| crystal | space group | system | theory | remark | energy relative to the parallel start [meV per Co atom] |
|---|---|---|---|---|---|
| ZrCo4Cu | #216 | spin arrangement: tetrahedral | r²SCAN | doubtful | 236.7 |
| CoPd2 | #71 | ↑↓↑↓ spin order | BEEF-vdW | doubtful | 104.8 |